Ag2BeSnSe4 (I-4, no. 82) by r²SCAN+rVV10 → E_form -0.43 eV/atom
InPS4 (I-4) by r²SCAN+rVV10 → E_form -0.49 eV/atom
Nb5Cu (P4/mmm, no. 123) by r2SCAN meta-GGA → E_form 0.04 eV/atom
Sc6Mg2C (Fm-3m) by r²SCAN+rVV10 → E_form -0.23 eV/atom
K2Cr2O7 (C2/c) by r2SCAN meta-GGA → E_form -2.03 eV/atom; vs observed: K2Cr2O7 (α, P-1): formation enthalpy = -2033 kJ/mol (298.15 K)
Mg36CoIr17 (P4/mmm, no. 123) by r2SCAN meta-GGA → E_form -0.32 eV/atom
Ba2GeSi3O10 (P21, no. 4) by r²SCAN+rVV10 → E_form -2.97 eV/atom
Mg3BeCr8F48 (P-1, no. 2) by r²SCAN+U+rVV10 → E_form -2.57 eV/atom
SrTcO3 (Pnma) by r2SCAN meta-GGA → E_form -2.43 eV/atom
Po(NS)(NS2)7(AsF6)8 (Cm, no. 8) by rev-vdW-DF2 → E_form -1.45 eV/atom
hexagonal osmium monoboride by r2SCAN meta-GGA → E_form -0.27 eV/atom
Mg32Rh31PbSi32 (Cm, no. 8) by DFT (PBEsol) → E_form -0.70 eV/atom
CrZn16Sn15Sb16As16 (P1, no. 1) by r²SCAN+rVV10 → E_form -0.14 eV/atom
Sc2NbC2 (C2/c, no. 15) by r2SCAN meta-GGA → E_form -0.69 eV/atom
Hg2In(BC4N4)3(CN)4 (P3m1) by HSE06+D3 → E_form 0.47 eV/atom
Mg5ZnN4 (Pmmn, no. 59) by r²SCANh → E_form -0.70 eV/atom